compound, space group, system, method, remark, "equilibrium activation energy of diffusion by Os vacancies, from its most stable site (Os-rich) [eV]", "equilibrium activation energy of diffusion by Al vacancies, from its most stable site (Os-rich) [eV]", "equilibrium activation energy of diffusion by Os vacancies, from its most stable site (Al-rich) [eV]", "equilibrium activation energy of diffusion by Al vacancies, from its most stable site (Al-rich) [eV]"
OsAl, Pm3̄m, "Sb impurity, rich limits set by the pure elements or spontaneous vacancies, ignoring other compounds", optB86b-vdW on r2SCAN geometries, the same calculation in r2SCAN missed its lab check; this route is in doubt, 4.71, 5.54, 3.38, 7.15